Simulation summary

## hydroxylated monoclinic HfO2(-111), with 2.3 terminal OH and 2.3 bridging OH per nm², surface O atom (bonded to 3 Hf, and to Mo of the adsorbate; 1.1 Å below the adsorbate-free surface's top heavy atom) beside the adsorbed product of the step O-MoCl4* + H2O → O-MoCl3(OH)* + HCl (earlier: MoCl5 binds at O-H and loses Cl as HCl), coverage 0.76 per nm²
r2SCAN on r2SCAN+rVV10 geometries results
remark: the product may have lower forms
Bader charge on O in the ground state: -1.29 e
Bader charge on O in the core-hole state, including the charge of the hole: -0.82 e